* KLiPdCl$_{6}$ [P312], neutral Cl self-interstitial, 27-atom supercell, elemental reference states: DFT-r2SCAN defect formation energy 0.8 eV
* Hf$_{4}$CuZn$_{3}$ [P4/mmm], neutral Hf-site vacancy (14-fold site), 32-atom supercell, elemental reference states: SevenNet-0 (machine-learned potential) defect formation energy 1.8 eV
* IrPt$_{7}$ [Fm$\bar{3}$m], neutral Pt-site vacancy (next to 2 Ir and 10 Pt), iridium-rich, 32 atoms/cell: DFT-HSE06 (remark: doubtful: it includes the strain energy of another functional's geometry) defect formation energy 0.9 eV
* Zr$_{4}$VCN$_{4}$ [P1], neutral Zr-site vacancy (site 1 of 4), 30-atom supercell, elemental reference states: DFT-r2SCAN defect formation energy 3.1 eV
* BaIrPdIn$_{2}$ [P4/nmm], neutral In antisite on the Ir site, 30-atom supercell, elemental reference states: r²SCAN+rVV10 defect formation energy -0.1 eV
* Sr$_{3}$CaO$_{4}$ [Pm$\bar{3}$m], neutral Ca antisite on the Sr site, 32-atom supercell, elemental reference states: DFT-PBEsol defect formation energy -0.4 eV
* Ti$_{3}$Ga [Pm$\bar{3}$n], neutral Ti-site vacancy, titanium-rich, 32 atoms/cell: DFT-r2SCAN defect formation energy 2.0 eV
* Cs$_{2}$KRhCl$_{6}$ [Fm$\bar{3}$m], neutral Cs-site vacancy, 40-atom supercell, elemental reference states: DFT-PBEsol defect formation energy 4.4 eV
* CrCo$_{3}$ [P6$_{3}$/mmc], neutral Co-site vacancy, cobalt-rich, 24 atoms/cell: MACE-MPA-0 (machine-learned potential) defect formation energy 2.1 eV
* Mg$_{2}$STe [R3m], neutral Te-site vacancy, 64-atom supercell, elemental reference states: DFT-r2SCAN defect formation energy 3.2 eV
* Ti$_{2}$NbRuAl$_{4}$ [Pmmm], neutral H interstitial defect, 32-atom supercell, elemental reference states: DFT-PBEsol defect formation energy 0.0 eV
* As8Te3 [C2/m], neutral As vacancy (site 3 of 4), 33-atom cell, Te-rich: HSE06+D3(BJ) (remark: doubtful: it includes the strain energy of another functional's geometry) defect formation energy 0.8 eV